Calculated properties

formula & case & theory & remark & decadic logarithm of the rate of uptake on H-terminated Si normalised to that on SiO2 (lower bound, 150 °C) & decadic logarithm of the rate of uptake on H-terminated Si normalised to that on SiO2 (lower bound, 250 °C) & high end of the range of log10(rate of uptake on Si with H termination / rate on SiO2) at 150 °C & high end of the range of log10(rate of uptake on Si with H termination / rate on SiO2) at 250 °C \\
\hline
Si(100)-(2×1), with one H on each dimer atom versus amorphous SiO2 with 4.1 OH per nm² & initial uptake of tricarbonyl(trimethylenemethane)ruthenium after the inhibitor (dimethylamino)trimethylsilane (100 Pa; a full layer wherever it stays), precursor at 10 Pa & transition-state theory on ωB97M-V//r2SCAN+rVV10 (no better than guessing on published processes) & r2SCAN+rVV10 missed its lab check on sticking probabilities; first steps on ideal surfaces, not a film's selectivity; one patch of a glass that a learned potential made; the limits are for a further step that takes 1 s or no time; the reference surface relaxed to a lower form; the slab has a lower form; this approach missed its lab check on selectivity; uptake on H-terminated Si is rough; uptake on SiO2 is rough & 14.4 & 12.1 & 16.2 & 13.6 \\